Computed values

[r2SCAN] missing O atom with F added, near the boundary of amorphous HfO2 on amorphous SiO2, 2.7 Å into the amorphous HfO2 from interface 1 (remark: one site in one model; includes a wider rearrangement of the stack; not checked against measurements): binding energy relative to interstitial F 4.7 Å into amorphous HfO2, bound positive, Fermi level at the amorphous HfO2 conduction band edge = 0.63 eV